Computed values

Compound & System & Theory & Remark & Result \\
\hline
Si dangling bond (backed by two Si and one O) with P in place of the Si near the interface of Al2O3 on Si(001) & top interface Al2O3/Si(001), no. 1, 0.6 Å on the Si side & HSE06 & one site in one model; the defect moves or rebonds away from this site & net magnetic moment (spin only) in charge state -2 0.00 μ_B; nearest-neighbour distance of the P atom (P–Si), q = -2 2.231 Å; atomic charge of P in the intrinsic atomic orbital basis, charge state -2 -0.40 e \\
interstitial H near the interface of SiO2 on the polar faces of 4H-SiC & 1.1 Å into the amorphous SiO2 from interface 2, the C face, (000-1), of 4H-SiC against SiO2, bonded to 1 O at charge +1, bonded to 1 O at charge -1 & HSE06 & one site in one model; its depth differs with its charge & net magnetic moment (spin only) in charge state +1 0.00 μ_B; nearest-neighbour distance of the H atom (H–O), q = +1 0.958 Å; atomic charge of H in the intrinsic atomic orbital basis, charge state +1 0.39 e \\
O vacancy near the amorphous Al2O3/amorphous InGa3Zn2O8 interface & mixed Ga/In/Zn coordination (1/2/1), 6.5 Å inside a-InGa3Zn2O8 from interface 2 & HSE06 & one site in one model & net magnetic moment (spin only) in charge state +2 0.00 μ_B; shortest Ga-Zn distance across the vacancy in charge state +2 3.16 Å \\
one Bi atom on a free-standing octahedral (1T) PtSe2 monolayer missing one Se atom from its upper face & transition state for permeation through the layer & r2SCAN+rVV10 & - & net spin moment 1 μ_B \\